Simulation summary

With transition-state theory on HSE06-D3(BJ)//r²SCAN+rVV10 with a CCSD(T) cluster correction, we obtain for the reaction SiH4(g) → SiH3* + H* (dissociative adsorption) at the two atoms of one dimer (bare Si and bare Si) on otherwise Cl-terminated Si(001)-(2×1) (2.36 nm² supercell) (remark: r2SCAN+rVV10 missed its lab check on barriers) a base-10 logarithm of the rate constant (s⁻¹) at 800 °C, with the adsorbed state as the initial state of 10.7 and a base-10 logarithm of the rate constant (s⁻¹) at 1000 °C, with the adsorbed state as the initial state of 10.9.